First-principles data

DFT (PBEsol) run on BaCoPdAs2 (I-4m2) (remark: not the ground state; doubtful) finished: maximum spin magnetic moment on a single atom = 1.100 μ_B
HSE06@PBE run on GeBi₂Sb₂Te₇ (P-3m1, #164) (remark: doubtful: the step to a band edge, which was taken from another method's bands, may not hold here) finished: theoretical VBM–CBM gap = 0.48 eV
HSE06@PBE run on InGaO₃ (R-3, #148) finished: theoretical VBM–CBM gap = 3.30 eV; vs experimental value: InGaO3 (β-Ga2O3 type, C2/m): band gap 3.3 eV (approximate)
PBE+D3(BJ) run on LiAuI₄ (P2₁/c, #14), (001) plane strained biaxially by +1% finished: E_strained − E_unstrained = 0.593 meV per atom, average of the two in-plane principal stresses (tension taken as positive) = 0.316 GPa